1. ScBN2 [No. 156], external pressure of 5 GPa: PBE volume 9.9 Å³ per atom
2. RbMn3As5O19 [No. 8]: PBE+U volume 15.0 Å³ per atom